Simulation summary

Formula, Case, Theory, Remark, Valence band offset (H-WTe2's edge minus the polar layer's) [eV], Valence band edge of H-WTe2 relative to the vacuum below the polar layer [eV], Conduction band offset (H-WTe2's edge minus the polar layer's) [eV], Conduction band edge of H-WTe2 relative to the vacuum below the polar layer [eV]
monolayer H-WTe2 on a polar monolayer of α-In2Se3-type Ga2S3, "1×1 on 1×1 cells, the polar layer strained to fit, the polar layer's dipole towards H-WTe2, which lies on its fourfold side", HSE06 on r2SCAN+rVV10 geometries, not checked against measurements, 0.718, -6.688, -0.446, -5.209